Pd4Ag3Al [I4/mmm, no. 139]
functional: MACE-MPA-0 (machine-learned potential)
elastic constant C44: 66.08 GPa
Poisson's ratio (Hill average): 0.358
longitudinal speed of sound in a polycrystal: 4.164 km/s
transverse speed of sound in a polycrystal: 1.956 km/s
elastic Debye temperature: 259.4 K

SrPd2O6 [P-31m, no. 162]
functional: PET-OMat-S (machine-learned potential)
elastic constant C44: 35.18 GPa
Poisson's ratio (Hill average): 0.334
longitudinal speed of sound in a polycrystal: 5.045 km/s
transverse speed of sound in a polycrystal: 2.519 km/s
elastic Debye temperature: 346.7 K

Ti5Co4Pt [P4/mmm, no. 123]
functional: SevenNet-l3i5 (machine-learned potential)
elastic constant C44: 38.69 GPa
Poisson's ratio (Hill average): 0.411
longitudinal speed of sound in a polycrystal: 4.886 km/s
transverse speed of sound in a polycrystal: 1.902 km/s
elastic Debye temperature: 268.4 K

MgTi4Ag2Zn [R-3m]
functional: HSE06
remark: doubtful
elastic constant C44: 26.70 GPa
Poisson's ratio (Hill average): 0.336
longitudinal speed of sound in a polycrystal: 4.920 km/s
transverse speed of sound in a polycrystal: 2.447 km/s
elastic Debye temperature: 315.0 K

Ti2GaC [R3m]
functional: PET-OMAD-S (machine-learned potential)
elastic constant C44: 88.90 GPa
Poisson's ratio (Hill average): 0.217
longitudinal speed of sound in a polycrystal: 6.852 km/s
transverse speed of sound in a polycrystal: 4.117 km/s
elastic Debye temperature: 571.2 K

Zr8SiC3 [R-3m]
functional: SevenNet-l3i5 (machine-learned potential)
elastic constant C44: 25.14 GPa
Poisson's ratio (Hill average): 0.325
longitudinal speed of sound in a polycrystal: 5.215 km/s
transverse speed of sound in a polycrystal: 2.655 km/s
elastic Debye temperature: 329.7 K

IrCo [Pm-3m, no. 221]
functional: HSE06
remark: not the ground state
elastic constant C44: 181.6 GPa
largest spin moment on one atom: 2.430 μB
Poisson's ratio (Hill average): 0.300
longitudinal speed of sound in a polycrystal: 5.140 km/s
transverse speed of sound in a polycrystal: 2.745 km/s
elastic Debye temperature: 385.3 K

RbAg2TlSe2 [P-3m1]
functional: PBEsol
elastic constant C44: 15.09 GPa
Poisson's ratio (Hill average): 0.302
longitudinal speed of sound in a polycrystal: 2.920 km/s
transverse speed of sound in a polycrystal: 1.555 km/s
elastic Debye temperature: 173.1 K

V4FeZn [P4/mmm, no. 123]
functional: MACE-MPA-0 (machine-learned potential)
elastic constant C44: 76.83 GPa
Poisson's ratio (Hill average): 0.350
longitudinal speed of sound in a polycrystal: 6.296 km/s
transverse speed of sound in a polycrystal: 3.025 km/s
elastic Debye temperature: 425.9 K

InMgTiCl6 [P312, no. 149], lattice parameters set to InCdTiCl6 values
functional: PBEsol
elastic constant C44: 7.79 GPa
largest spin moment on one atom: 0.770 μB
Poisson's ratio (Hill average): 0.283
longitudinal speed of sound in a polycrystal: 3.254 km/s
transverse speed of sound in a polycrystal: 1.790 km/s
elastic Debye temperature: 197.4 K

TiCuSi [P6_3/mmc, no. 194]
functional: SevenNet-0 (machine-learned potential)
elastic constant C44: 87.70 GPa
Poisson's ratio (Hill average): 0.326
longitudinal speed of sound in a polycrystal: 6.503 km/s
transverse speed of sound in a polycrystal: 3.301 km/s
elastic Debye temperature: 466.9 K

In2AsPO6 [R3m]
functional: MACE-MPA-0+D3(BJ) (machine-learned potential)
elastic constant C44: 5.23 GPa
Poisson's ratio (Hill average): 0.435
longitudinal speed of sound in a polycrystal: 4.525 km/s
transverse speed of sound in a polycrystal: 1.536 km/s
elastic Debye temperature: 207.5 K